DFT results

At the r2SCAN+rVV10 level, a (110) slab of Cs2SiSe2S (C2/m) shows a surface energy of 0.26 J/m2. According to r2SCAN+rVV10, a (110) slab of potassium thioantimonate (I-43m) has a surface energy of 0.35 J/m2. At the r2SCAN+rVV10 level, a (211) slab of calcium cadmium telluride (Ca3CdTe4) (P-43m) shows a surface energy of 0.48 J/m2. According to r2SCAN+rVV10, a (001) slab of Cu2HgSiTe3Se (Cm) has a surface energy of 0.44 J/m2. According to DFT-r2SCAN, a (100) slab of Nb5Al intermetallic (Cmmm) has a surface energy of 2.25 J/m2. At the DFT-r2SCAN level, a (103) slab of Fe5Co intermetallic (P4/mmm) shows a surface energy of 2.63 J/m2. According to DFT-r2SCAN, a (100) slab of Ca2GeS4 (Pnma) has a surface energy of 0.58 J/m2. According to DFT-r2SCAN, a (010) slab of copper magnesium aluminum selenide (CuMg2AlSe4) (Pmn2_1) has a surface energy of 0.47 J/m2. According to DFT-r2SCAN, a (31-1) slab of tantalum niobium carbide (Ta2Nb2C3) (C2/m) has a surface energy of 2.06 J/m2. According to r2SCAN+rVV10, a (013) slab of Sc2SbS (Pnma) has a surface energy of 1.12 J/m2. At the DFT-r2SCAN level, a (01-12) slab of nickel aluminum silicide (Ni4AlSi3) (R3) (no spin) shows a surface energy of 1.47 J/m2. According to DFT-r2SCAN, the (310) surface of KAg3Al2 (Cmcm) has a surface energy of 0.75 J/m2. According to DFT-r2SCAN, a (103) slab of barium bismuth oxide (Ba10Bi4O3) (I4/mmm) has a surface energy of 0.42 J/m2. According to r2SCAN+rVV10, a (100) slab of cesium trifluoromethoxide (P2_1/c) has a surface energy of 0.20 J/m2. At the DFT-r2SCAN level, a (131) slab of thorium osmium telluride (Th3OsTe2) (C2/m) shows a surface energy of 0.79 J/m2. According to DFT-r2SCAN, a (011) slab of Sr2Ni5Zn5 intermetallic (Pmmm) (no spin) has a surface energy of 1.19 J/m2.